DFT results

[r2SCAN+U] tetragonal Cu₂GeO₄ (#129): ρ = 5.05 g/cm^3
[DFT (r2SCAN)] orthorhombic In₃C (#51): ρ = 6.53 g/cm^3, E_coh = 3.67 eV per atom, DOS at the Fermi level = 0.34 per eV per atom
[DFT (r2SCAN)] MoSiC2 (P63mc): ρ = 5.95 g/cm^3, ΔE vs. competing phases = 369 meV/atom, E_coh = 6.24 eV per atom
[r2SCAN+rVV10] monoclinic TlGaSe₂: ρ = 6.47 g/cm^3, ΔE vs. competing phases = -80 meV/atom, E_coh = 3.37 eV per atom [lab value: density = 6.34 g/cm³ (single crystal, 293 K)]